Relaxed structures from a DFT study of a Si dangling bond (backed by three Si) near the interface of HfO2 on Si(001)

They can include metastable forms and reference structures, such as a clean host or a free molecule. Learned potentials proposed many of the starting structures, and made any amorphous part.

A reaction's end (FH5Hf39O90Si104), relaxed in HSE06:
239
Lattice="10.8885 0 0 0 10.8885 0 -0.3885 -0.5417 31.6355" pbc="T T T"
O 1.336 9.362 0.185
O 1.186 4.147 0.308
Si 7.643 8.399 0.404
Si 0.164 10.487 0.41
Si 5.378 10.729 0.447
Si 2.401 3.078 0.564
Si 5.835 4.976 0.741
Si 10.867 5.194 0.662
Si 2.396 8.233 0.709
Si 7.449 3.189 0.771
Si 1.231 1.321 1.691
Si 9.331 9.489 1.707
Si 6.54 1.347 1.87
Si 9.305 4.039 1.944
Si 3.976 4.112 1.938
Si 6.694 6.806 1.904
Si 3.934 9.518 1.888
Si 1.138 6.755 1.976
Si 8.02 -0.011 3.122
Si 2.551 0.027 3.181
Si 10.726 2.611 3.153
Si 5.281 8.135 3.232
Si 10.627 8.16 3.206
Si 5.216 2.668 3.293
Si 2.587 5.452 3.275
Si 8.048 5.485 3.301
Si 9.355 1.314 4.546
Si 1.191 4.025 4.529
Si 1.156 9.532 4.517
Si 6.666 9.525 4.527
Si 3.871 1.326 4.631
Si 6.626 4.075 4.572
Si 3.909 6.816 4.622
Si 9.38 6.816 4.657
Si 5.289 -0.033 5.912
Si 10.699 -0.029 5.919
Si 8.001 2.699 5.899
Si 5.266 5.426 5.946
Si 10.756 5.408 5.919
Si 2.514 8.178 5.912
Si 7.984 8.179 5.942
Si 2.522 2.706 5.95
Si 1.159 1.341 7.28
Si 6.636 1.341 7.276
Si 3.897 4.066 7.303
Si 9.364 4.062 7.253
Si 1.198 6.784 7.293
Si 6.628 6.805 7.279
Si 3.904 9.511 7.259
Si 9.348 9.515 7.306
Si 2.546 -0.014 8.602
Si 5.271 2.696 8.641
Si 10.704 2.712 8.628
Si 8.008 5.436 8.595
Si 5.245 8.145 8.623
Si 10.705 8.137 8.645
Si 7.983 -0.014 8.657
Si 2.55 5.431 8.668
Si 3.881 1.331 9.986
Si 9.354 1.366 9.99
Si 1.17 4.056 10.009
Si 6.653 4.092 9.954
Si 3.926 6.788 10.014
Si 9.345 6.765 10
Si 1.206 9.511 9.965
Si 6.588 9.504 9.992
Si 10.748 0.005 11.304
Si 8.008 2.76 11.322
Si 5.295 5.407 11.346
Si 7.927 8.099 11.321
Si 2.555 8.162 11.338
Si 5.221 -0.024 11.355
Si 2.533 2.687 11.36
Si 10.71 5.416 11.377
Si 9.327 9.514 12.535
Si 6.574 1.439 12.604
Si 3.931 4.036 12.686
Si 1.231 6.778 12.687
Si 1.183 1.337 12.754
Si 9.354 4.068 12.766
Si 6.61 6.741 12.768
Si 3.875 9.497 12.756
Si 7.977 0.054 13.786
Si 10.659 8.163 13.884
Si 2.637 5.414 14.048
Si 2.539 -0.009 14.145
Si -0.136 2.73 14.133
Si 5.26 2.707 14.102
Si 5.214 8.099 14.105
Si 7.974 5.381 14.161
Si 6.669 9.606 15.132
Si 9.234 1.33 15.276
Si 9.44 6.795 15.34
Si 1.079 9.448 15.335
Si 3.954 1.314 15.529
Si 1.312 4.088 15.467
Si 6.58 4.041 15.572
Si 3.923 6.717 15.58
Si 8.106 8.362 16.411
Si 10.319 -0.277 16.539
Si 1.938 7.612 16.486
Si 0.262 5.83 16.635
Si 5.54 0.002 16.727
Si 7.671 2.311 16.745
Si 2.901 2.961 16.865
Si 5.128 5.21 17.083
O 9.181 9.492 17.177
O 6.625 1.131 17.275
O 6.991 7.679 17.327
O 4.012 4.029 17.513
H 2.194 8.237 17.83
H 8.368 2.846 17.938
O 10.616 0.407 18.004
O 5 9.929 17.951
O -0.212 5.305 18.078
O 2.343 2.29 18.241
O 5.718 5.767 18.503
H 2.046 7.235 18.725
Hf 5.991 8.006 19.044
F 1.863 6.495 19.303
Hf 9.26 10.22 19.3
O 7.746 8.979 19.423
Hf 1.025 1.383 19.467
O 1.689 10.271 19.541
O 3.938 7.93 19.559
Hf 3.7 10.007 19.719
O 10.613 2.828 19.806
O 8.113 0.881 19.883
Hf 10.133 4.849 19.937
O 8.608 6.151 19.879
O 4.386 1.054 19.962
O 6.012 3.022 20.056
Hf 3.994 3.128 20.279
O 10.137 8.739 20.307
Hf 6.845 4.949 20.463
O 8.539 3.778 20.645
O 2.5 4.447 20.564
O 5.513 9.709 20.618
O 6.539 7.113 20.733
O 10.503 0.372 20.773
Hf 6.293 0.835 20.806
O 2.118 1.914 21.086
O 4.819 5.053 21.061
Hf 3.306 6.578 21.123
Hf 8.403 7.841 21.176
Hf 9.23 2.005 21.376
O 0.356 5.287 21.533
Hf 0.868 9.577 21.497
O 2.962 10.073 21.641
O 1.532 7.673 21.677
O 7.598 9.922 21.909
O 7.337 1.921 22.196
O 4.101 2.843 22.289
Hf 1.646 3.795 22.309
O 4.412 7.662 22.284
O 9.142 6.351 22.442
O 6.909 4.939 22.501
O -0.221 2.812 22.574
O 5.259 0.437 22.664
Hf 3.212 0.854 22.764
O 10.164 8.734 22.847
Hf 5.685 9.084 22.762
O 3.047 5.434 22.94
Hf 0.16 6.767 23.015
Hf 5.03 4.527 23.242
O 7.415 7.964 23.239
O 1.083 -0.265 23.287
O 9.249 0.75 23.405
O 2.042 2.243 23.688
Hf 8.608 9.755 23.726
Hf 7.845 6.009 24.031
Hf 0.216 1.462 24.104
Hf 6.774 1.489 24.102
O 0.871 5.04 24.067
O 6.024 3.26 24.424
O 1.632 7.719 24.39
O 3.312 -0.271 24.506
O 5.742 5.995 24.522
O 6.676 10.357 24.475
O 4.974 8.577 24.758
O 9.941 6.649 24.857
Hf 2.622 5.987 24.957
O 3.682 4.238 25.094
O 8.558 4.423 25.228
Hf 1.671 9.572 25.283
O 5.111 1.345 25.585
O 0.254 2.85 25.552
O 8.88 9.609 25.713
O 0.743 0.398 25.81
O 7.995 1.512 25.768
Hf 10.524 4.796 25.78
O 7.659 7.048 25.849
Hf 4.809 10.272 25.891
Hf 5.684 7.25 26.115
Hf 4.381 2.994 26.423
O 3.668 6.817 26.5
O 1.423 5.644 26.555
Hf 9.423 7.769 26.58
O 0.355 8.71 26.753
O 3.079 9.477 26.792
Hf 7.803 3.286 26.851
O 5.94 4.176 26.919
O 6.233 9.182 27.058
Hf 8.031 -0.137 27.313
Hf 0.492 1.822 27.371
O 2.517 2.695 27.361
O 9.783 3.381 27.365
O 9.908 5.986 27.52
O 4.516 0.317 27.94
O 9.838 0.489 27.874
O 7.117 1.695 28.023
Hf 2.336 6.65 28.124
O 6.122 6.725 28.131
O 8.913 8.898 28.221
O 1.449 0.211 28.56
O 7.833 4.32 28.745
O 3.68 5.279 28.698
Hf -0.054 9.718 28.701
O 4.742 2.941 28.787
Hf 3.14 9.921 28.795
Hf 5.861 4.878 28.898
Hf 10.092 4.619 29.029
O 1.665 8.452 29
O 0.537 2.973 29.098
O 6.956 -0.448 29.184
Hf 2.509 3.615 29.177
O 1.209 5.357 29.194
Hf 6.384 8.479 29.184
Hf 5.655 1.156 29.279
O 4.411 8.468 29.277
O 7.494 7.375 30.518
O 10.224 10.24 30.529
O 4.469 -0.002 30.672
O 2.767 2.436 30.768
O 5.379 4.848 30.817
H 7.276 2.306 30.93
O 9.78 5.111 30.924
H 2.658 7.012 31.192
O 6.107 9.041 31.617

A reaction's end (FH5Hf39O90Si104), relaxed in HSE06:
239
Lattice="10.8885 0 0 0 10.8885 0 -0.3885 -0.5417 31.6355" pbc="T T T"
O 1.329 9.353 0.185
O 1.183 4.138 0.307
Si 7.636 8.391 0.402
Si 0.163 10.484 0.409
Si 5.366 10.717 0.445
Si 2.402 3.073 0.561
Si 5.831 4.972 0.74
Si 10.867 5.188 0.663
Si 2.389 8.225 0.711
Si 7.443 3.183 0.769
Si 1.231 1.316 1.69
Si 9.326 9.484 1.702
Si 6.532 1.339 1.864
Si 9.302 4.033 1.94
Si 3.972 4.108 1.938
Si 6.691 6.8 1.905
Si 3.926 9.51 1.891
Si 1.134 6.747 1.979
Si 8.013 -0.017 3.118
Si 2.546 0.02 3.183
Si 10.722 2.605 3.151
Si 5.276 8.127 3.233
Si 10.62 8.154 3.204
Si 5.21 2.66 3.291
Si 2.583 5.445 3.277
Si 8.045 5.477 3.3
Si 9.35 1.307 4.543
Si 1.186 4.017 4.529
Si 1.149 9.525 4.517
Si 6.661 9.518 4.527
Si 3.866 1.32 4.632
Si 6.621 4.067 4.571
Si 3.905 6.809 4.624
Si 9.375 6.809 4.657
Si 5.284 -0.041 5.913
Si 10.692 -0.036 5.918
Si 7.996 2.691 5.899
Si 5.261 5.418 5.946
Si 10.751 5.4 5.921
Si 2.508 8.172 5.913
Si 7.978 8.171 5.942
Si 2.516 2.698 5.951
Si 1.152 1.332 7.28
Si 6.631 1.333 7.277
Si 3.892 4.058 7.304
Si 9.358 4.053 7.255
Si 1.194 6.776 7.294
Si 6.622 6.797 7.28
Si 3.898 9.504 7.261
Si 9.341 9.508 7.306
Si 2.54 -0.021 8.604
Si 5.266 2.688 8.641
Si 10.697 2.701 8.631
Si 8.002 5.429 8.596
Si 5.239 8.136 8.625
Si 10.699 8.13 8.642
Si 7.977 -0.022 8.661
Si 2.546 5.423 8.67
Si 3.876 1.325 9.988
Si 9.347 1.355 9.998
Si 1.165 4.046 10.008
Si 6.647 4.083 9.954
Si 3.922 6.778 10.02
Si 9.341 6.758 9.998
Si 1.197 9.503 9.963
Si 6.581 9.495 9.995
Si 10.742 -0.009 11.311
Si 8.002 2.755 11.326
Si 7.924 8.09 11.322
Si 2.544 8.153 11.337
Si 5.212 -0.033 11.358
Si 2.528 2.681 11.362
Si 5.294 5.397 11.352
Si 10.704 5.408 11.373
Si 9.322 9.497 12.547
Si 6.567 1.431 12.604
Si 3.923 4.032 12.692
Si 1.222 6.767 12.687
Si 1.178 1.329 12.753
Si 9.347 4.069 12.768
Si 6.614 6.731 12.771
Si 3.858 9.489 12.756
Si 7.972 0.048 13.786
Si 10.646 8.131 13.899
Si -0.141 2.728 14.123
Si 5.249 2.692 14.105
Si 2.628 5.413 14.055
Si 5.202 8.084 14.089
Si 2.519 -0.022 14.152
Si 7.979 5.38 14.181
Si 6.647 9.594 15.109
Si 9.233 1.333 15.268
Si 1.062 9.424 15.34
Si 9.451 6.774 15.394
Si 3.944 1.296 15.535
Si 1.307 4.072 15.465
Si 6.576 4.023 15.569
Si 3.934 6.711 15.583
Si 8.08 8.368 16.397
Si 10.294 -0.276 16.537
Si 1.962 7.606 16.512
Si 5.531 -0.022 16.726
Si 7.661 2.292 16.741
Si 0.324 5.819 16.672
Si 2.9 2.956 16.859
Si 5.138 5.195 17.079
O 9.08 9.57 17.15
O 6.615 1.11 17.271
O 6.964 7.672 17.305
O 4.013 4.021 17.516
H 10.578 7.915 17.816
H 8.354 2.826 17.937
O 10.606 0.386 18.012
F 2.193 8.234 17.983
O 4.996 9.9 17.954
O 2.327 2.313 18.242
O -0.006 5.325 18.173
O 5.733 5.745 18.501
H -0.217 7.864 18.553
Hf 5.997 7.992 19.036
Hf 9.23 10.234 19.314
O 7.747 8.953 19.413
Hf 1.008 1.398 19.458
O 3.981 7.875 19.636
O 1.681 10.331 19.602
Hf 3.684 9.975 19.709
O 10.573 2.824 19.792
O 8.08 0.881 19.884
O 4.325 1.054 19.95
O 8.608 6.141 19.858
O 5.976 3.004 20.048
Hf 10.129 4.842 19.95
Hf 3.95 3.167 20.243
O 10.104 8.773 20.379
O 2.5 4.569 20.502
Hf 6.844 4.946 20.458
O 8.516 3.77 20.647
O 5.511 9.736 20.616
O 6.537 7.099 20.733
O 10.486 0.387 20.778
Hf 6.242 0.896 20.783
O 2.1 1.996 21.062
O 4.832 5.05 21.069
Hf 3.362 6.619 21.161
Hf 8.378 7.846 21.19
Hf 9.22 2.005 21.383
O 0.345 5.283 21.537
Hf 0.874 9.593 21.499
O 1.534 7.653 21.591
O 2.981 10.058 21.649
O 7.637 9.88 21.903
O 7.326 1.925 22.193
O 4.066 2.876 22.259
Hf 1.661 3.823 22.29
O 9.154 6.372 22.439
O 4.451 7.657 22.358
O 6.92 4.943 22.505
O -0.221 2.83 22.564
O 5.253 0.469 22.655
Hf 3.202 0.866 22.751
Hf 5.707 9.121 22.77
O 3.052 5.434 22.947
O 10.228 8.756 22.916
Hf 0.175 6.778 23.01
Hf 5.035 4.533 23.238
O 1.114 -0.211 23.256
O 7.424 7.963 23.256
O 9.247 0.765 23.411
O 2.047 2.273 23.675
Hf 8.634 9.758 23.731
Hf 7.855 6.012 24.034
Hf 0.224 1.493 24.094
Hf 6.788 1.49 24.105
O 0.879 5.055 24.066
O 5.999 3.248 24.415
O 1.659 7.735 24.361
O 6.685 10.359 24.439
O 3.321 -0.247 24.505
O 5.756 5.991 24.531
O 4.989 8.593 24.773
O 9.951 6.653 24.856
Hf 2.632 5.997 24.959
O 3.689 4.251 25.102
O 8.566 4.421 25.233
Hf 1.677 9.585 25.276
O 5.142 1.339 25.609
O 0.271 2.866 25.554
O 8.868 9.612 25.722
O 0.743 0.408 25.794
O 7.999 1.512 25.778
Hf 10.534 4.808 25.782
O 7.672 7.046 25.855
Hf 4.803 10.276 25.905
Hf 5.697 7.256 26.112
Hf 4.399 3 26.415
O 3.679 6.832 26.5
O 1.433 5.664 26.558
Hf 9.432 7.775 26.58
O 0.362 8.724 26.737
O 3.072 9.495 26.791
Hf 7.822 3.284 26.865
O 5.961 4.171 26.92
O 6.243 9.19 27.065
Hf 8.038 -0.138 27.327
Hf 0.505 1.827 27.368
O 2.534 2.693 27.357
O 9.801 3.388 27.368
O 9.92 5.994 27.523
O 9.848 0.496 27.873
O 4.524 0.312 27.954
O 7.131 1.694 28.042
Hf 2.36 6.66 28.129
O 6.133 6.725 28.129
O 8.929 8.903 28.225
O 1.457 0.218 28.558
O 3.7 5.277 28.688
Hf -0.047 9.724 28.7
O 4.756 2.939 28.789
O 7.848 4.321 28.751
Hf 3.142 9.929 28.808
Hf 5.877 4.878 28.899
Hf 10.116 4.626 29.031
O 1.664 8.459 28.998
O 0.556 2.978 29.094
O 6.958 -0.454 29.199
Hf 2.528 3.615 29.172
O 1.23 5.361 29.195
Hf 6.371 8.476 29.187
Hf 5.665 1.156 29.288
O 4.394 8.445 29.258
O 7.486 7.369 30.515
O 10.231 10.247 30.528
O 4.453 -0.024 30.664
O 2.774 2.436 30.768
O 5.38 4.847 30.816
H 7.27 2.302 30.927
O 9.789 5.114 30.923
H 2.654 7.006 31.194
O 6.092 9.027 31.612
